Computed values

Crystal, Symmetry, Functional, Result
orthorhombic Sr₃Sc₂O₅Cl₂, Cmmm, HSE06, energy of formation -3.17 eV/atom
hexagonal calcium indium antimonide (CaIn₂Sb₂), P6₃/mmc, HSE06, theoretical band gap 0.00 eV
monoclinic Sb₆O₁₃, C2, r2SCAN, volume 14.7 Å³/atom
rhombohedral lutetium zinc zirconium oxide (Lu₂ZnZrO₆), R3, HSE06, theoretical least direct gap 5.81 eV; density 7.86 g/cm³; energy above competing phases 99 meV/atom